{"compound": "BaPbPCl", "space_group": "R3m", "method": "LDA", "remark": "doubtful: it includes the strain energy of another functional's geometry", "energy of formation [eV per atom]": -1.24}
{"compound": "TaWSSe3", "space_group": "P-3m1", "method": "LDA", "energy of formation [eV per atom]": -0.79}
{"compound": "Ca2MgNi4Sn3", "space_group": "P-4m2", "method": "LAK", "remark": "doubtful: it includes the strain energy of another functional's geometry", "energy of formation [eV per atom]": -0.22}
{"compound": "HfV2N", "space_group": "Cmmm", "method": "mBEEF", "energy of formation [eV per atom]": -0.81}